Computed values

1. Ga-doped polar orthorhombic Hf0.5Zr0.5O2 (Pca2₁) with Ga on 6.25% of cation sites and charge-compensating vacancies on 1.56% of O sites, epitaxially strained to the (111) plane of the polar phase at +2% biaxial strain, in its own lowest-energy orientation, single Hf15Zr15Ga2O63 SQS: DFT (r2SCAN) (remark: not checked against measurements) minimum pseudocubic lattice parameter 5.076 Å, second-longest pseudocubic lattice parameter 5.097 Å, longest pseudocubic axis 5.311 Å
2. tellurium-doped HfO2, orthorhombic, space group Pbcn (No. 60), 6.25% cation-site doping, no applied stress, one SQS realization with cell contents Hf30Te2O64: DFT-PBEsol (remark: not checked against measurements) minimum pseudocubic lattice parameter 4.927 Å, second-longest pseudocubic lattice parameter 5.218 Å, longest pseudocubic axis 5.717 Å
3. Hf0.5Zr0.5O2 in the tetragonal P42/nmc structure with Mg replacing 6.25% of the cations, charge-balanced by vacancies on 3.12% of the O sites, epitaxially strained to the (001) plane of the polar phase at -2% biaxial strain, in its own lowest-energy orientation, single Hf15Zr15Mg2O62 SQS: DFT (r2SCAN) (remark: not checked against measurements; the tetragonal cell is distorted, and is tetragonal only on average) minimum pseudocubic lattice parameter 4.955 Å, second-longest pseudocubic lattice parameter 5.132 Å, longest pseudocubic axis 5.193 Å
4. monoclinic (P21/c) ZrO2 with Y on 6.25% and Si on 3.12% of cation sites and compensating vacancies on 1.56% of O sites, no applied stress, one SQS realization with cell contents Zr29Y2SiO63: DFT (r2SCAN) (remark: not checked against measurements) minimum pseudocubic lattice parameter 5.179 Å, second-longest pseudocubic lattice parameter 5.206 Å, longest pseudocubic axis 5.372 Å
5. P21/c monoclinic phase of ZrO2 with La dopants on 6.25% of cation sites and W co-dopants on 3.12%, no applied stress, one SQS realization with cell contents Zr29La2WO64: r2SCAN+rVV10 (remark: not checked against measurements) minimum pseudocubic lattice parameter 5.160 Å, second-longest pseudocubic lattice parameter 5.265 Å, longest pseudocubic axis 5.303 Å
6. Hf0.5Zr0.5O2 in the tetragonal P42/nmc structure with Ca replacing 6.25% of the cations, charge-balanced by vacancies on 3.12% of the O sites, epitaxially strained to the (001) plane of the polar phase at -2% biaxial strain, in its own lowest-energy orientation, single Hf15Zr15Ca2O62 SQS: DFT-PBEsol (remark: not checked against measurements; the tetragonal cell is distorted, and is tetragonal only on average) minimum pseudocubic lattice parameter 4.939 Å, second-longest pseudocubic lattice parameter 5.144 Å, longest pseudocubic axis 5.182 Å
7. Y-doped polar orthorhombic Hf0.5Zr0.5O2 (Pca2₁) with Y on 6.25% of cation sites and charge-compensating vacancies on 1.56% of O sites, epitaxially strained to the (111) plane of the polar phase at -1% biaxial strain, in its own lowest-energy orientation, single Hf15Zr15Y2O63 SQS: DFT (LDA) (remark: not checked against measurements) minimum pseudocubic lattice parameter 5.005 Å, second-longest pseudocubic lattice parameter 5.028 Å, longest pseudocubic axis 5.180 Å
8. polar orthorhombic (Pca21) ZrO2 with Si on 6.25% of the cation sites, clamped to the polar phase's (001) plane at +2% biaxial strain, in its own lowest orientation, one quasi-random Zr30Si2O64 cell: r2SCAN+rVV10 (remark: not checked against measurements; the best-oriented polar phase is strongly distorted) minimum pseudocubic lattice parameter 4.995 Å, second-longest pseudocubic lattice parameter 5.150 Å, longest pseudocubic axis 5.412 Å
9. antipolar Pbca phase of ZrO2 with Ba substituted on 3.12% of the cation sites and 1.56% of the O sites vacant for charge compensation, epitaxially strained to the (001) plane of the polar phase at -3% biaxial strain, in its own lowest-energy orientation, single Zr31BaO63 SQS: r2SCAN+rVV10 (remark: not checked against measurements) minimum pseudocubic lattice parameter 4.910 Å, second-longest pseudocubic lattice parameter 5.133 Å, longest pseudocubic axis 5.328 Å
10. monoclinic Hf0.5Zr0.5O2, space group P21/c, doped with calcium (3.12% of cation sites) and containing 1.56% compensating oxygen vacancies, epitaxially strained to the (001) plane of the polar phase at +3% biaxial strain, in its own lowest-energy orientation, single Zr16Hf15CaO63 SQS: DFT (LDA) (remark: not checked against measurements) minimum pseudocubic lattice parameter 5.061 Å, second-longest pseudocubic lattice parameter 5.151 Å, longest pseudocubic axis 5.355 Å
11. Pbcn-phase HfO2 with Dy substituting 6.25% of the cations, compensated by O vacancies at 1.56% of O sites, no applied stress, one SQS realization with cell contents Hf30Dy2O63: r2SCAN+rVV10 (remark: not checked against measurements) minimum pseudocubic lattice parameter 4.964 Å, second-longest pseudocubic lattice parameter 5.197 Å, longest pseudocubic axis 5.639 Å
12. Ge-substituted Hf0.25Zr0.75O2 with the tetragonal P42/nmc structure and an Ge cation fraction of 3.12%, no applied stress, one SQS realization with cell contents Zr24Hf7GeO64: r2SCAN+rVV10 (remark: not checked against measurements) minimum pseudocubic lattice parameter 5.068 Å, second-longest pseudocubic lattice parameter 5.069 Å, longest pseudocubic axis 5.193 Å
13. non-polar orthorhombic (Pbcn) HfO2 with N on 3.12% of the anion sites and compensating vacancies on 1.56% of the O sites, Hf32O61N2 periodic cell, no epitaxial constraint, relaxed lattice: DFT-PBEsol (remark: not checked against measurements) minimum pseudocubic lattice parameter 4.922 Å, second-longest pseudocubic lattice parameter 5.202 Å, longest pseudocubic axis 5.697 Å
14. O-deficient t-HfO2 (P42/nmc) with 1.56% of O sites vacant and uncompensated, Hf32O63 periodic cell, no epitaxial constraint, relaxed lattice: DFT (r2SCAN) (remark: not checked against measurements) minimum pseudocubic lattice parameter 5.055 Å, second-longest pseudocubic lattice parameter 5.055 Å, longest pseudocubic axis 5.197 Å
15. antipolar orthorhombic (Pbca) Hf0.5Zr0.5O2 with La on 6.25% of the cation sites and compensating vacancies on 1.56% of the O sites, clamped to the polar phase's (001) plane at +2% biaxial strain, in its own lowest orientation, one quasi-random Hf15Zr15La2O63 cell: r2SCAN+rVV10 (remark: not checked against measurements) minimum pseudocubic lattice parameter 4.966 Å, second-longest pseudocubic lattice parameter 5.167 Å, longest pseudocubic axis 5.387 Å
16. ZrO2 in the tetragonal P42/nmc structure with Y replacing 6.25% of the cations, charge-balanced by vacancies on 1.56% of the O sites, epitaxially strained to the (001) plane of the polar phase at +2% biaxial strain, in its own lowest-energy orientation, single Zr30Y2O63 SQS: DFT-PBEsol (remark: not checked against measurements; the tetragonal cell is distorted, and is tetragonal only on average) minimum pseudocubic lattice parameter 5.093 Å, second-longest pseudocubic lattice parameter 5.167 Å, longest pseudocubic axis 5.371 Å
17. Hf0.5Zr0.5O2 in the tetragonal P42/nmc structure with B replacing 12.5% of the cations, charge-balanced by vacancies on 3.12% of the O sites, no applied stress, one SQS realization with cell contents Hf14Zr14B4O62: DFT (LDA) (remark: not checked against measurements; the tetragonal cell is distorted, and is tetragonal only on average) minimum pseudocubic lattice parameter 4.915 Å, second-longest pseudocubic lattice parameter 4.958 Å, longest pseudocubic axis 5.175 Å
18. t-phase ZrO2 (space group P42/nmc) with 12.5 cation% Y and 12.5 cation% Ta, no applied stress, one SQS realization with cell contents Zr24Y4Ta4O64: DFT (LDA) (remark: not checked against measurements) minimum pseudocubic lattice parameter 5.057 Å, second-longest pseudocubic lattice parameter 5.073 Å, longest pseudocubic axis 5.113 Å
19. tetragonal (P42/nmc) HfO2 with Mg on 3.12% of the cation sites and compensating vacancies on 1.56% of the O sites, clamped to the polar phase's (001) plane at 0% biaxial strain, in its own lowest orientation, one quasi-random Hf31MgO63 cell: r2SCAN+rVV10 (remark: not checked against measurements; the tetragonal cell is distorted, and is tetragonal only on average; the atoms moved further after the cell was relaxed, which leaves some stress) minimum pseudocubic lattice parameter 5.015 Å, second-longest pseudocubic lattice parameter 5.067 Å, longest pseudocubic axis 5.223 Å
20. P21/c monoclinic phase of HfO2 with Sc dopants on 3.12% of cation sites and Nb co-dopants on 3.12%, no applied stress, one SQS realization with cell contents Hf30ScNbO64: r2SCAN+rVV10 (remark: not checked against measurements) minimum pseudocubic lattice parameter 5.085 Å, second-longest pseudocubic lattice parameter 5.178 Å, longest pseudocubic axis 5.256 Å
21. t-phase Hf0.5Zr0.5O2 (space group P42/nmc) with 12.5 cation% Y and 12.5 cation% Nb, no applied stress, one SQS realization with cell contents Hf12Zr12Y4Nb4O64: DFT-PBEsol (remark: not checked against measurements) minimum pseudocubic lattice parameter 5.087 Å, second-longest pseudocubic lattice parameter 5.101 Å, longest pseudocubic axis 5.171 Å
22. (Sc, Ta):Hf0.5Zr0.5O2, antipolar orthorhombic Pbca, Sc/(all cations) = 3.12%, Ta/(all cations) = 3.12%, no applied stress, one SQS realization with cell contents Hf15Zr15ScTaO64: DFT (r2SCAN) (remark: not checked against measurements) minimum pseudocubic lattice parameter 5.019 Å, second-longest pseudocubic lattice parameter 5.075 Å, longest pseudocubic axis 5.242 Å
23. tetragonal (P42/nmc) Hf0.5Zr0.5O2 co-doped with Gd on 6.25% and Ge on 3.12% of the cation sites, with compensating vacancies on 1.56% of the O sites, no applied stress, one SQS realization with cell contents Zr15Hf14Gd2GeO63: DFT (r2SCAN) (remark: not checked against measurements) minimum pseudocubic lattice parameter 5.100 Å, second-longest pseudocubic lattice parameter 5.101 Å, longest pseudocubic axis 5.192 Å
24. antipolar orthorhombic (Pbca) ZrO2 with Ti on 12.5% of the cation sites, stress-free, one quasi-random Zr28Ti4O64 cell: DFT (r2SCAN) (remark: not checked against measurements) minimum pseudocubic lattice parameter 5.002 Å, second-longest pseudocubic lattice parameter 5.065 Å, longest pseudocubic axis 5.232 Å